## methylated amorphous SiO2 (a model of SiOCH), with 2.8 Si-CH3 and 1.4 OH per nm², reaction O-H* + MoCl5 → O-MoCl4* + HCl at a full inhibitor layer of butylphosphonic acid (bound by BuPO3H2 + OH* → PC4H10O3* + H2O; 0.7 per nm²), 1.45 nm² cell
r2SCAN+rVV10 results
remark: one patch of a glass that a learned potential made; the slab may have a lower form
Bader charge on the reacting O atom in the transition state: -1.34 e
Bader charge on the reacting H atom in the transition state: 0.51 e
Bader charge on the reacting Mo atom in the transition state: 2.18 e
Bader charge on the reacting Cl atom in the transition state: -0.48 e